- a C dangling bond (backed by three Si, a C adatom over a second-layer C) with added H near the interface of SiO2 on the polar faces of 4H-SiC, 0.4 Å into the amorphous SiO2 from interface 1, the Si face, (0001), of 4H-SiC against SiO2: DFT-r2SCAN (remark: one site in one model; a lower structure may be missing; the same calculation in HSE06 missed its lab check) energy gain on capture of a free H atom (positive if bound) without change of the charge state +1 2.21 eV, energy gain on capture of a free H atom (positive if bound) without change of the charge state 0 4.58 eV, hydrogen binding energy referenced to the isolated atom (ε_F = E_VBM of 4H-SiC, positive if favorable) 2.58 eV, E_b vs. free H atom (E_F = E_v + E_g/2 in 4H-SiC, > 0 if bound) 3.88 eV, energy released on binding a free H atom with the Fermi level at the bottom of the 4H-SiC conduction band 4.58 eV
- an O vacancy with added H near the interface of amorphous HfO2 on amorphous InGa3Zn2O8, 0.2 Å into the amorphous HfO2 from interface 1: HISS (remark: one site in one model; includes a wider rearrangement of the stack; a lower structure may be missing; the passivant doesn't stay bonded at the defect; its depth differs with its charge; not checked against measurements) energy gain on capture of a free H atom (positive if bound), Fermi level at the a-InGa3Zn2O8 valence band maximum 6.47 eV, E_b(H) at E_F = midgap of a-InGa3Zn2O8 (vs. free H atom, E_b > 0 means bound) 4.56 eV, energy required to remove the H atom to a free atom, with the Fermi level at the CBM of amorphous InGa3Zn2O8 2.66 eV
- an O dangling bond (backed by one Si) with added H near the interface of SiO2 on Si(110), 5.8 Å into the amorphous SiO2 from interface 1: DFT-HSE06 (remark: one site in one model; a lower structure may be missing; this method missed its lab check) energy gain on capture of a free H atom (positive if bound) without change of the charge state 0 5.47 eV, binding energy E_b with respect to a free H atom (E_F at the Si VBM, E_b > 0 if bound) 5.06 eV, H binding energy with respect to the isolated atom, Fermi energy at the centre of the Si band gap (positive if binding is favourable) 4.50 eV, binding energy relative to an isolated H atom with the Fermi level at the Si conduction band minimum (positive = bound) 3.94 eV
- W on Ga's site with added H near the interface of amorphous Al2O3 on amorphous InGa3Zn2O8, 6.3 Å into the amorphous InGa3Zn2O8 from interface 1: DFT-HSE06 (remark: one site in one model; includes a wider rearrangement of the stack; an unsure charge correction; not checked against measurements) energy gain on capture of a free H atom (positive if bound) without change of the charge state +3 4.13 eV, energy gain on capture of a free H atom (positive if bound), Fermi level at the a-InGa3Zn2O8 valence band maximum 6.58 eV, E_b(H) at E_F = midgap of a-InGa3Zn2O8 (vs. free H atom, E_b > 0 means bound) 5.15 eV, energy required to remove the H atom to a free atom, with the Fermi level at the CBM of amorphous InGa3Zn2O8 3.49 eV
- Ga-site Sn with added H close to the a-SiO2/a-InGaZnO4 interface, 2.6 Å into the amorphous InGaZnO4 from interface 1: DFT-HSE06 (remark: one site in one model; not checked against measurements) energy gain on capture of a free H atom (positive if bound), Fermi level at the a-InGaZnO4 valence band maximum 5.17 eV, E_b(H) at E_F = midgap of a-InGaZnO4 (vs. free H atom, E_b > 0 means bound) 3.86 eV, energy required to remove the H atom to a free atom, with the Fermi level at the CBM of amorphous InGaZnO4 2.55 eV
- V_O + H near the interface of a-Al2O3 on a-InGaZn4O7, 0.7 Å into the amorphous Al2O3 from interface 1: HISS (remark: one site in one model; includes a wider rearrangement of the stack; a lower structure may be missing; the passivant doesn't stay bonded at the defect; its depth differs with its charge; not checked against measurements) energy gain on capture of a free H atom (positive if bound) without change of the charge state +2 0.80 eV, energy gain on capture of a free H atom (positive if bound), Fermi level at the a-InGaZn4O7 valence band maximum 6.11 eV, E_b(H) at E_F = midgap of a-InGaZn4O7 (vs. free H atom, E_b > 0 means bound) 4.41 eV, energy required to remove the H atom to a free atom, with the Fermi level at the CBM of amorphous InGaZn4O7 2.71 eV
- V_O + H near the interface of a-Al2O3 on a-InGaZnO4, 2.0 Å into the amorphous Al2O3 from interface 1: DFT-HSE06 (remark: one site in one model; a lower structure may be missing; the passivant doesn't stay bonded at the defect; includes a wider rearrangement of the stack; its depth differs with its charge; not checked against measurements) energy gain on capture of a free H atom (positive if bound), Fermi level at the a-InGaZnO4 valence band maximum 6.72 eV, E_b(H) at E_F = midgap of a-InGaZnO4 (vs. free H atom, E_b > 0 means bound) 5.41 eV, energy required to remove the H atom to a free atom, with the Fermi level at the CBM of amorphous InGaZnO4 4.10 eV
- Sn on In's site with added H near the interface of amorphous Al2O3 on amorphous In3GaZn2O8, 2.4 Å into the amorphous In3GaZn2O8 from interface 1: HISS (remark: one site in one model; not checked against measurements) energy gain on capture of a free H atom (positive if bound), Fermi level at the a-In3GaZn2O8 valence band maximum 5.81 eV, E_b(H) at E_F = midgap of a-In3GaZn2O8 (vs. free H atom, E_b > 0 means bound) 4.22 eV, energy required to remove the H atom to a free atom, with the Fermi level at the CBM of amorphous In3GaZn2O8 2.62 eV
- near-interface N_O after H addition in a stack of amorphous Al2O3 on (001)-oriented bixbyite In2O3, 7.2 Å into the bixbyite In2O3 from interface 1: DFT-r2SCAN (remark: one site in one model; includes a wider rearrangement of the stack; the passivant doesn't stay bonded at the defect; not checked against measurements) energy gain on capture of a free H atom (positive if bound) without change of the charge state +3 3.71 eV, binding energy E_B of H (free-atom reference, ε_F = E_VBM of cubic bixbyite In2O3, positive for exothermic binding) 3.71 eV
- an O dangling bond (backed by one Si) with added H near the interface of SiO2 on Si0.75Ge0.25(110) strained to Si, 5.8 Å into the amorphous SiO2 from interface 1: DFT-HSE06 (remark: one site in one model; a lower structure may be missing; this method missed its lab check) energy gain on capture of a free H atom (positive if bound) without change of the charge state 0 5.47 eV, energy cost of removing the bound H as a free atom with the Fermi energy at the valence band edge E_v of Si0.75Ge0.25 4.78 eV, E_b vs. free H atom (E_F = E_v + E_g/2 in Si0.75Ge0.25, > 0 if bound) 4.33 eV, E_b vs. free H atom (E_F = E_c of Si0.75Ge0.25, > 0 if bound) 3.88 eV
- N on O's site with added H near the interface of amorphous HfO2 on amorphous InGaZn4O7, 2.7 Å into the amorphous InGaZn4O7 from interface 1: DFT-r2SCAN (remark: one site in one model; the passivant doesn't stay bonded at the defect; not checked against measurements) energy gain on capture of a free H atom (positive if bound) without change of the charge state +1 3.84 eV